Simulation summary

When unstrained TaSe2 (2H, P63/mmc) is measured, the density is 8.669 g/cm³. When unstrained TaSe2 (6R, R3m) is measured, a = 3.455 Å.
Q: What does r²SCAN+D3(BJ) give for 6R-tantalum diselenide (ε_biax = -0.5% in the (0001) plane)?
A: The a-axis lattice constant is 3.449 Å, the lattice parameter c is 37.94 Å, the density is 8.640 g/cm3, the average nearest-neighbor distance is 2.586 Å, the minimum first-shell coordination distance d_min of Se is 2.583 Å and the d_max from Se to its first coordination shell is 2.591 Å.

Task: estimate the hybrid DFT (HSE06) result for VSn2PtSe8 (space group P-3m1).
Answer: largest local spin magnetic moment μ_spin 1.436 μ_B